Computed values

A (100)-oriented surface of SnGeO4 (Cmmm) (12.9 Å slab) was studied in HSE06@PBE, where its theoretical band gap equals 2.34 eV. A (010)-oriented surface of AlGaInSb3 (Imm2) (8.9 Å slab) was studied in DFT (PBEsol), where its theoretical band gap equals 0.57 eV. Within HSE06@PBE, a freestanding sheet of Al2SeS (R3m) (2 ML) is found to have a theoretical band gap of 2.47 eV. A freestanding sheet of SnHfTe3S (Pm) (2 ML) was studied in DFT-LDA, where its theoretical band gap equals 0.00 eV.